Computed values

- α-cristobalite SiO2(101) with 4.9 F per nm², then modified (added HF: 4.9 per nm²), recoil ejection of HF from the surface, kick along the outward normal to the group HF as a whole, which has no covalent bonds to the surface and whose F lies 1.21 Å below the highest atom, 1.63 nm² cell at 0 K: r2SCAN molecular dynamics (remark: not checked against measurements) estimated outward translational kinetic energy of emitted HF far from the surface, given a recoil of 1.843 eV 0.81 eV